Crystal  Space group  Case  Theory  Remark  Result
GaLaSe2  Pmc2_1, orthorhombic  neutral Ga-on-La antisite defect (Ga_La), 32-atom cell, from the pure elements  vdW-DF-cx  doubtful: it includes the strain energy of another functional's geometry  formation energy 5.02 eV
HfZn2O4  Imma, orthorhombic  neutral vacant O site (Va_O) (next to 2 Hf and 2 Zn), 28-atom cell  GW (G₀W₀@PBE)  -  calculated widest gap near the Fermi level 3.469 eV; calculated gap between filled and empty levels 3.469 eV
wurtz-stannite Cu2MgSiS4  -  Fe-on-Mg substitution (Fe_Mg), 1 in 4  BEEF-vdW  -  net spin moment of the cell 4 μB; largest spin moment on one atom 3.193 μB
Hf3Sb  P1  Sn substituting for Sb, 1 in 8  HSEsol  -  density of states within about 0.4 eV of the Fermi level 0.478 states/eV per atom
fluorite-type PtSn2  Fm-3m  (311) surface, 3.9 Å film  r2SCAN+rVV10  -  density of states within about 0.2 eV of the Fermi level 0.622 states/eV per atom
Ge7Si4C3  R3m, rhombohedral  neutral vacant Ge site (Va_Ge) (site 2 of 7), 42-atom cell  HSE  -  density of states within about 0.4 eV of the Fermi level 0.097 states/eV per atom
Sn11Si  C2, monoclinic  -  GGA-PBEsol  -  volume 28.3 Å³/atom
AgLiSO4  I-4, tetragonal  -  HSE  -  formation energy -1.53 eV/atom
α-cristobalite SiO2  -  neutral Si interstitial (Si_i), 24-atom cell  LAK  -  reflectance at 589 nm 4.574 %; refractive index at 589 nm 1.536; extinction coefficient at 589 nm 0.085; refractive index at 193 nm 1.698; extinction coefficient at 193 nm 0.156
wurtzite-stannite ZnCu2SiSe4  -  Cr-on-Si substitution (Cr_Si), 1 in 4  vdW-DF2  -  net spin moment of the cell 2 μB; largest spin moment on one atom 2.593 μB
CuCo2Sc4(10-11) surface  R-3m, rhombohedral  11.2 Å film  HSE  -  density of states within about 0.2 eV of the Fermi level 0.582 states/eV per atom
Pt5MgP  P4/mmm, tetragonal  -  LAK  -  density of states within about 0.4 eV of the Fermi level 0.380 states/eV per atom
ZnPtSc  P31m, trigonal  neutral vacant Zn site (Va_Zn), 27-atom cell, from the pure elements  r²SCAN  -  formation energy 1.50 eV
Hf2RuAl3  R-3m  neutral Al vacancy, 24-atom cell  N12  -  density of states within about 0.4 eV of the Fermi level 0.839 states/eV per atom
Ga4NiRu2La(10-10) surface  R-3m, rhombohedral  4.8 Å film  r2SCAN+rVV10  -  calculated band gap 0.00 eV
Al4In2N5As  P3m1, trigonal  Pb-on-In substitution (Pb_In) (site 2 of 2), 1 in 8  r²SCAN  -  calculated gap between filled and empty levels 0.000 eV
Fe12ZnInGe2  I4/mmm  -  GGA-PBEsol  -  formation energy -0.02 eV/atom
Cu2Rh3IrSc6  Cm, monoclinic  -  SevenNet-0 (machine-learned potential)  -  volume 17.1 Å³/atom
AgKRbAs  P2_1/m, monoclinic  -  CAM-B3LYP  -  calculated band gap 4.10 eV
NiCo2Rb2S4(110) surface  Fmmm, orthorhombic  7.3 Å film  r²SCAN  -  mean distance to the nearest neighbour 2.415 Å; distance between the film's outermost nuclei 6.471 Å; shortest distance between two atoms 2.106 Å
YAgW2O8  C2/m  neutral O vacancy (site 4 of 5), 24-atom cell  HSE  -  calculated widest gap near the Fermi level 1.907 eV; calculated gap between filled and empty levels 1.726 eV; net spin moment of the cell 2 μB; largest spin moment on one atom 1.221 μB
Hg2Cd3ZnS6  P1, triclinic  -  HSE  -  calculated band gap 1.68 eV
TlAlAu2Ti2  P-4m2, tetragonal  -  HSE  -  calculated band gap 0.77 eV
InZn2Y8(110) surface  C2/m, monoclinic  14.4 Å film  optPBE-vdW  -  work function 3.05 eV
InBaGe(11-20) surface  P3m1, trigonal  9.1 Å film  mBEEF  -  work function 3.59 eV
YRhNiB2C  I-4m2  (100) surface, 7.2 Å film  GGA-PBEsol  -  density of states within about 0.2 eV of the Fermi level 0.335 states/eV per atom
Pd2PuSi2(100) surface  I4/mmm, tetragonal  6.1 Å film  GGA-PBEsol  not the ground state  density of states within about 0.2 eV of the Fermi level 2.056 states/eV per atom; spin polarisation near the Fermi level 70.55 %; largest spin moment on one atom 5.373 μB
MoVTa4  -  (110)-oriented film, about 9 Å thick, with Nb for the outermost V  GGA-PBEsol  -  work function 4.79 eV
AgRh2Zr2  P4/mbm, tetragonal  Hf-on-Zr substitution (Hf_Zr), 1 in 12  r²SCAN  -  density of states within about 0.4 eV of the Fermi level 0.630 states/eV per atom
Y3Zn2Si4  C2/m  (110) surface, 11.3 Å film  PET-OMat-S (machine-learned potential)  -  surface energy 1.13 J/m2
macedonite (TiPbO3)  -  Fe-on-Pb substitution (Fe_Pb), 1 in 8  r2SCAN+rVV10  doubtful: the cell isn't fully relaxed  net spin moment of the cell 4 μB; largest spin moment on one atom 3.497 μB
ZnCuY2As2O2  P-4m2, tetragonal  Ag-on-Zn substitution (Ag_Zn), 1 in 4  r²SCAN  -  lattice constant a 3.864 Å; lattice constant c 9.080 Å; mean distance from the doped site to its 8 nearest neighbours 2.672 Å; change in volume per atom 0.893 %